At the SevenNet-0 (machine-learned potential) level, La substituting for Sr in SrCuO2 (space group Cmcm) (1 in 8) shows a substitution energy of -1.77 eV.
At the LDA level, a Ge atom occupying a C lattice site (GeC) (next to 3 Si and 1 Ti) in NbTi₂Si₂C₅ (space group P3m1, no. 156) (1/15 substitution) (remark: doubtful: it includes the strain energy of another functional's geometry) shows a substitution energy of 1.48 eV.
According to rev-vdW-DF2, Bi substituting for Se in Te2Se (space group R3m) (1 in 16) (remark: doubtful: it includes the strain energy of another functional's geometry) has a substitution energy of 0.62 eV.
At the r2SCAN level, a Ge atom occupying a Ga lattice site (GeGa) in Cu₂InGaTe₄ (space group I4̄2m, no. 121) (1/4 substitution) shows a substitution energy of 1.40 eV.
According to r2SCAN, Te substituting for Bi (site 2 of 2) in SrBiO3 (space group C2/c) (1 in 8) (remark: doubtful) has a substitution energy of -0.89 eV.
At the SCAN+rVV10 level, Se substituting for O (site 2 of 3) in CaMg3C4O12 (space group R32) (1 in 24) (remark: doubtful: it includes the strain energy of another functional's geometry) shows a substitution energy of 5.83 eV.
According to LDA, a Ba atom occupying a Ca lattice site (BaCa) in CaCu₃S₃ (space group R3̄, no. 148) (1/8 substitution) (remark: doubtful: it includes the strain energy of another functional's geometry) has a substitution energy of 0.68 eV.
At the r2SCAN level, a H atom occupying an O lattice site (HO) in geikielite (MgTiO₃) (space group R3̄, no. 148) (1/24 substitution) shows a substitution energy of 5.28 eV.
According to HSE06, a Br atom occupying a Se lattice site (BrSe) in KCuSe (space group P6₃/mmc, no. 194) (1/8 substitution) (remark: doubtful: it includes the strain energy of another functional's geometry) has a substitution energy of 1.56 eV.
At the MACE-MPA-0+D3(BJ) (machine-learned potential) level, Ga substituting for Al in LiCuAl2Se4 (space group I-42m) (1 in 8) shows a substitution energy of 0.58 eV.
According to MACE-MPA-0+D3(BJ) (machine-learned potential), a Sb atom occupying a Se lattice site (SbSe) (site 2 of 3) in Cd₂Zn₄S₃Se₃ (space group Pm, no. 6) (1/6 substitution) has a substitution energy of 2.10 eV.
According to PBEsol, Mo substituting for Cr (site 1 of 2) in AgBiCr2O8 (space group I-4) (1 in 8) has a substitution energy of -0.96 eV.
According to HSE06, a P atom occupying a C lattice site (PC) (site 1 of 4) in ordered Si₃.₅Ge₁.₅C₂ (space group P1, no. 1) (1/8 substitution) (remark: doubtful: the cell isn't fully relaxed) has a substitution energy of 0.91 eV.
According to r2SCAN, an Ag atom occupying a Pt lattice site (AgPt) in Hf₂PtNiSi₂ (space group R3m, no. 160) (1/4 substitution) has a substitution energy of 3.65 eV.
According to SevenNet-0 (machine-learned potential), a Bi atom occupying a Te lattice site (BiTe) (site 4 of 4) in Pb₄SnSTe₄ (space group Cm, no. 8) (1/12 substitution) (remark: doubtful: it includes the strain energy of another functional's geometry) has a substitution energy of 1.02 eV.
At the r2SCAN level, a P atom occupying a N lattice site (PN) (3-fold site) in W₂N₃ (space group P6₃/mmc, no. 194) (1/24 substitution) (remark: doubtful: it includes the strain energy of another functional's geometry) shows a substitution energy of -0.08 eV.